First-principles data

Mn substituting for Si at the Σ11 (113)[1-10] symmetric tilt grain boundary in fluorite NiSi2, one solute atom per 0.72 nm² by DFT (r2SCAN) (remark: not checked against measurements; the cut leaves faces that lie above the crystal's plain ones) → Rice-Wang change in the work of separation per solute atom (negative if embrittling) (solute left where the cleavage finds it) 1.52 eV, change in the work of separation per area (solute left where the cleavage finds it) 0.34 J/m², free-surface segregation energy from a substitutional site in bulk NiSi2 (negative if bound) (solute left where the cleavage finds it) 1.09 eV